Compound & Symmetry & Case & Theory & Remark & Result \\
\hline
the aqueous cleavage of the Ge-Se bond of GeH2(OH)-SeGeH3 (a cluster model of GeSe) by HBr & - & 3 further explicit waters, etchant at 1 mol/L, its parts already together, direct path with no adduct & PBE0-D3(BJ)/SMD//B3LYP-D4 & this method missed its lab check; the vibrations don't confirm a saddle & Gibbs free energy of the transition state (Ge–Br formation, Ge–Se cleavage) relative to the separated reactants at 25 °C 63.8 kJ mol⁻¹ \\
thermal ALD of Cu on Cu(111) from [CuCl]3, then chd & - & doses: 10 Pa for 2 s then 100 Pa for 10 s, with 5 s purges, chd: 1,3-cyclohexadiene & a mean-field microkinetic model on rev-vdW-DF2 (worse than guessing on published processes) & this model missed its lab check; growth may be false or begin too cold, as the functionals may put it too far downhill; no growth of Cu & net growth per cycle of copper at a deposition temperature of 100 °C 0.00 atoms/nm²; net growth per cycle of copper at a deposition temperature of 200 °C 0.00 atoms/nm²; net growth per cycle of copper at a deposition temperature of 300 °C 0.00 atoms/nm²; net growth per cycle of copper at a deposition temperature of 400 °C 0.0057 atoms/nm² \\
Ru(0001), with a quarter layer of O in hcp hollows (2×2) & - & band of the antisymmetric deformation of CH3 bonded to N (mixed with the umbrella of CH3 bonded to N; the highest in wavenumber of 3 such; one mode per cell) at the reacting site after the step SiMe3(NMe2) → SiMe3* + NMe2*, 1.0 nm² cell & r2SCAN+rVV10 & not checked against measurements; the product may have lower forms & infrared intensity I_⊥ (per cell, field perpendicular to the surface plane) 0.1 km/mol \\
hexagonal La2O3 with a bare (0001) surface & - & C atom (bonded to O and 2 C) of intact adsorbed acetylacetone (enol), coverage = 0.83/nm2 & PBEsol ΔSCF on r2SCAN+rVV10 geometries & its lab check passed, but had no case like this; at best metastable, as a reacted form is lower; a little less sure, as it converged slowly & C 1s core-level binding energy (CLBE, from the surface's pre-adsorption vacuum level, aligned to one measured peak) 290.89 eV \\
gas-phase dissociative ionization e⁻ + Hf(NHMe)(NMe2)3 → Hf(NMe2)3 + NHMe⁺ (rearranged) + 2 e⁻ & - & - & r2SCAN-D4//ωB97X-D3(BJ) & not checked against measurements & thermodynamic threshold energy at 0 K 10.25 eV \\
trinickel silicide (Ni3Si) & Pm-3m & Sc dopant on a Ni site, chemical-potential range limited by precipitation of the pure elements or by vacancies forming spontaneously, without other compounds as competing phases & r²SCAN & not checked against measurements & defect formation energy of dissolved Sc, Ni-rich chemical potentials, bulk Sc reference 0.50 eV; defect formation energy of dissolved Sc, Si-rich chemical potentials, bulk Sc reference -0.08 eV \\
Ge(110) with a single hydrogen atom chemisorbed on each first-layer germanium atom & - & etch step (*Ge)(*GeH)2Ge• + CHF3(g) → (*Ge)(*GeH)2GeF + CHF2(g) (the dangling bond taking F from CHF3), 1.36 nm² slab model & transition-state theory on HSE06-D3(BJ)//r2SCAN+rVV10 with a ωB97M-V cluster correction & r2SCAN+rVV10 missed its lab check on barriers; semilocal DFT tends to lower or remove radicals' barriers & log10 of the forward rate per vacant site (s⁻¹) from the gas at a reactant partial pressure of 1 Torr and 25 °C -25.5; log10 of the forward rate per vacant site (s⁻¹) from the gas at a reactant partial pressure of 1 Torr and 250 °C -13.2; log10 of the forward rate per vacant site (s⁻¹) from the gas at a reactant partial pressure of 1 Torr and 600 °C -6.4; log base 10 of the per-second reaction rate constant of the adsorbed species at 25 °C -16.9 \\
α-quartz GeO2 & P3121 & F on O's site next to interstitial H, charge 0, C1 symmetry & HSE06 at r2SCAN's lattice & - & length of the defect's H-Ge bond 1.487 Å; length of the defect's F-Ge bond 1.726 Å \\
a-In-Zn-O (cation ratio In:Zn = 1:3) & - & In atom (bonded to 6 O at 2.07 to 2.37 Å), quenched sample no. 6, free of defects & r²SCAN & such values missed their lab check, which had only other elements; a learned potential made the glass & ¹¹⁵In NMR quadrupolar coupling parameter C_Q -228 MHz; quadrupole asymmetry parameter η 0.83 \\
ZrCl4/fluorinated MgO(111), 13.1 nm⁻² bridging F & - & molecularly adsorbed at 1.09 per nm² & r2SCAN+rVV10 & not checked against measurements & binding energy to the surface (negative if bound) -0.38 eV \\
Si3N4-on-silicon system with (001) substrate orientation & - & Si atom (bonded to 4 N at 1.72 Å; 2.3 Å from the defect's centre; 1.0 Å into the amorphous Si3N4 from the interface) at interstitial H (charge 0; spin moment 1 μB; 0.3 Å into the Si from the interface) in a stack & PBEsol ΔSCF on HSE06 geometries & atoms' shifts narrowly missed their lab check; one small model of the interface; the mean of any spin-split line; the H stays a proton, with its electrons on the stack's own atoms; the frozen core made Si's shifts 12% too large in test molecules & change in the same atom's Si 2p binding energy on introducing the defect 0.03 eV \\
amorphous In-Ga oxide (In:Ga = 1:1) & - & O atom (bonded to 3 In; 3.12 Å from the defect) at an O vacancy holding one H (charge +1; as H on metal; the missing O was bonded to 2 In and 1 Ga; nearest metals Ga at 1.7 Å, In at 2.2 Å, In at 2.3 Å, In at 3.6 Å and In at 3.7 Å) & r²SCAN & such values missed their lab check; a learned potential made the glass & NQCC C_Q for ¹⁷O 5.83 MHz; quadrupole asymmetry parameter η 0.37 \\
bare W(110) & - & C atom (bonded to 3 H and C) of intact adsorbed EtI, coverage 0.88 per nm² & r2SCAN on r2SCAN+rVV10 geometries & at best metastable, as a reacted form is lower & atoms-in-molecules (AIM) charge on C in the ground state -0.05 e; Q_Bader of C (final state, incl. core-hole charge) -1.12 e; number of electrons gained by the adsorbate on core-hole formation from Bader analysis, which overestimates the charge transfer 0.55 \\
amorphous In-Ga-Zn oxide (In:Ga:Zn = 1:4:1) & - & Zn atom (bonded to 4 O; 2.40 Å from the defect) at interstitial H (charge +1; as a hydroxyl; nearest metals Ga at 2.3 Å, Zn at 2.4 Å, Zn at 2.4 Å, Ga at 2.7 Å and Ga at 3.0 Å) & HSE06 on r2SCAN geometries & such values missed their lab check; a learned potential made the glass; the sign means little, as η is near 1 & electric quadrupole interaction constant C_Q(⁶⁷Zn) -29.5 MHz \\
wurtzite cadmium selenide & P63mc & Ar interstitial, using elemental reference phases for the atomic chemical potentials & HSE06 & a lower state may be missing; not checked against measurements & defect formation enthalpy with the Fermi energy at midgap 2.16 eV; defect charge state q (E_F at midgap) 0.00 e; defect formation energy of the 0 charge state for E_F at the valence band edge 2.16 eV \\
boron in place of an tantalum atom in amorphous TaB2 & - & averaged over sites & RPBE on r2SCAN geometries & not checked against measurements; a learned potential made the glass; sites were chosen for an easy hop of the host's atom & migration barrier into a neighboring Ta vacancy 0.85 eV \\
α-cristobalite SiO2(101) with a single-silanol density of 4.9 nm⁻² & - & reaction O-SiH(NMe2)2* + H2O → O-Si(NMe2)2(OH)* + H2 (co-reactant's ligand exchange; following O-H* + SiH(NMe2)3 → O-SiH(NMe2)2* + HNMe2; the grafted Si is bonded to one O of the surface), lateral cell size 1.63 nm² & rev-vdW-DF2//r2SCAN+rVV10 & not checked against measurements & reactant E_ad (negative for exothermic adsorption) -0.64 eV; ΔE_rxn (separated reactants → separated products) -1.00 eV; reaction energy ΔE at the best site sampled, with reactants and products at infinite separation -1.16 eV; energy change on going from infinitely separated reactants to surface-bound products, before any desorb -0.53 eV \\
Ge-Ge bond breaking in GeH-Ge by HF2⁻ in water, corner site, ten-atom Ge cage with H termination, (111)-face cluster model & - & 1 M etchant, +3 explicit H2O, direct reaction, no adduct formed & LC-ωPBE-D3(BJ)/SMD//B3LYP-D4 & this method missed its lab check; rough, as its top isn't a saddle; ωB97M-V's barriers for Ge and SiGe are far above those from measured etch rates & largest free energy barrier at 25 °C measured from the reactants or any preceding minimum 180.8 kJ mol⁻¹; log10 of the pseudo-first-order Eyring rate constant per bond in s⁻¹ at 25 °C and 1 mol/L etchant -18.9 \\
restructured bare (0001) surface of β-Si3N4 following adsorption of 0.7 molecules of HF per square nanometer & - & A = 1.50 nm² per surface cell & r2SCAN+rVV10 & - & mean Bader charge before modification of surface Si bonded to 1 F of the added atoms 3.05 e; Q_Bader (mean, after modification) of surface Si bonded to 1 added F 3.24 e; average backbond length to N before the modification for surface Si bound to 1 of the added F (intact backbonds only) 1.696 Å; avg. Si-N back bond length, modified surface, intact bonds, surface Si with 1 added F 1.759 Å \\
gas-phase conversion of BCl3 to BCl2OC(CH3)(O) via protonolysis by CH3C(O)OH with release of HCl & - & - & PBE0-D3(BJ)//ωB97X-D3(BJ) & - & reaction enthalpy ΔH_r (298 K) -11.7 kJ mol⁻¹ \\
the gas-phase dissociative ionization e⁻ + PMe2(NEtMe) → PMe2 + NEtMe⁺ (rearranged) + 2 e⁻ & - & - & CCSD(T)//ωB97X-D3(BJ) & not checked against measurements & thermodynamic threshold energy at 0 K 8.20 eV \\
H interstitial near the interface of pseudomorphic In0.5Ga0.5As with InP(001) & - & 7.0 Å into the InP from interface 1, bonded to 1 P at charge +1, bonded to 1 In at charge -1, Fermi level at the VBM of In0.5Ga0.5As, against H2 molecules & HSE06 & one site in one model; its depth differs with its charge; not checked against measurements & formation energy of the defect with charge q = +1 0.58 eV; formation energy of the defect with charge q = -1 2.25 eV \\
reaction NiCp(NO)* → Ni(cyclo[CCHCHCHCH])(NO)* + H* on Al-terminated NiAl(100) & - & - & rev-vdW-DF2 & this method missed its lab check; an adsorbate's ring lies on the surface, and has nearly left its metal; it probably has a faster way to split & E_a from the adsorbed reactant 1.23 eV \\
stibnite antimony(III) sulfide & Pnma & Bi dopant on a Sb site, Wyckoff position 4c, 6-fold coordinated by S, mean distance 2.84 Å, elemental reservoirs & r2SCAN+rVV10 with HSE06 band edges & a lower state may be missing; not checked against measurements & defect formation enthalpy with the Fermi energy at midgap -0.34 eV; defect charge state q (E_F at midgap) 0.00 e \\
(0001)-oriented 4H-SiC with a single OH attached to every outermost silicon atom & - & Al atom (bonded to 3 C, and to O of the surface) of intact adsorbed AlMe3, coverage = 1.02/nm2 & r2SCAN ΔSCF on r2SCAN+rVV10 geometries & not checked against measurements; an idealized termination & Al 2p3/2 CLS (ref. Al bonded to 3 C in TMAl gas) -2.15 eV; ΔBE_initial(Al 2p3/2) vs. Al bonded to 3 C in gas-phase AlMe3 -0.84 eV; final-state (screening) contribution to the Al 2p3/2 core-level shift relative to Al bonded to 3 C in gaseous AlMe3 -1.31 eV \\
rhenium (Re) & P63/mmc & unsupported 1.34-nm-thick nanosheet with (0001) faces, made, 6-layer slab at 300 K, current in the [1-100] direction & PBEsol on rescaled r2SCAN geometries & not checked against measurements & ballistic electrical conductance per unit width with a rigid -0.2 eV shift of the Fermi level 24.9 G₀/nm; ballistic electrical conductance per unit width with a rigid -0.1 eV shift of the Fermi level 22.9 G₀/nm; ballistic electrical conductance per unit width with a rigid +0.1 eV shift of the Fermi level 19.0 G₀/nm; ballistic electrical conductance per unit width with a rigid +0.2 eV shift of the Fermi level 17.0 G₀/nm \\
amorphous Ga-Zn oxide (Ga:Zn = 2:1) & - & Ga atom (neighbours O at 1.78, 1.85 and 1.86 Å; H at 1.57 Å; nearest metal Zn at 2.83 Å; 1.57 Å from the defect) at an O vacancy holding two H (charge 0; as two H on metals; the missing O was bonded to 2 Ga and 1 Zn; nearest metals Ga at 1.7 Å, Zn at 1.8 Å, Ga at 2.1 Å, Ga at 3.0 Å and Ga at 3.3 Å) & LAK ΔSCF on r2SCAN geometries & not checked against measurements; a learned potential made the glass & E_B(Ga 2p) − ⟨E_B(Ga 2p, defect-free film)⟩ -0.72 eV \\
antipolar o-ZrO2 (Pbca) with 6.25% Nd cation substitution compensated by 1.56% vacancies on the O sublattice & - & polar-phase (001) in-plane lattice, ε_∥ = +2%, this phase in its lowest-energy epitaxial orientation, single quasirandom Zr30Nd2O63 supercell & r2SCAN+rVV10 & not checked against measurements & short lattice constant of the pseudocubic cell 4.979 Å; intermediate pseudocubic lattice constant 5.185 Å; longest pseudocubic lattice parameter 5.401 Å \\
adsorbed Al(CH3)3 on the aluminum-terminated (110) surface of Al3Ta already bearing 8.6 CH3 per square nanometer & - & lateral cell area: 1.4 nm² & rev-vdW-DF2 & an adsorbed state may be short-lived; it may split as it lands; the layer has a lower arrangement that the search missed & length of the longest Al-C bond within the adsorbed species 1.98 Å \\
gas-phase dissociative electron attachment e⁻ + ZnMe(NC4H8) → Zn(NC4H8) + CH3⁻ & - & ligand: pyrrolidino & CCSD(T)//ωB97X-D3(BJ) & not checked against measurements & thermodynamic threshold energy at 0 K 3.25 eV \\
cubic BN (F-43m) with C on 3.12% of the N sites (2.7×10²¹ cm⁻³) & - & periodic array of neutral dopants, at the undoped r2SCAN lattice, site symmetry -43m, no spin-orbit coupling & r²SCAN & not checked against measurements; another form is close in energy, and other methods may prefer it & band velocity at the Fermi surface normalized to the undoped band's (corrected for the dopant array's band folding) 0.93; unfolded spectral weight at the Fermi level 72 %; C contribution to the band at the Fermi level 14 %; percentage contribution of the replaced atom to the undoped band at the Fermi level 2.6 % \\
TiSi2 & Fddd & free-standing 1.24 nm thick (010) film, with a the shortest axis and c the longest, 18 atomic layers, both faces Si-terminated and cut 0.72 Å above the next Ti layer, with 4.9 Cl atoms/nm² adsorbed in an ordered layer on the top face & PBEsol on rescaled r2SCAN geometries & this method missed its lab check on elements' work functions & (Φ_top + Φ_bottom)/2 4.74 eV \\